Calculated properties

crystal & space group & system & functional & N-Al bond distance at the defect site [Å] & average distance between the defect Al atom and 3 neighboring O atoms [Å] \\
\hline
hexagonal lanthanum(III) oxide & P-3m1 & aluminum–nitrogen defect pair ($\mathrm{Al_{La}}$–$\mathrm{N_{O}}$), charge -1, at a 4-fold site of O, C1 but nearly Cs symmetry & HSE06 at r²SCAN's lattice & 1.861 & 1.826 \\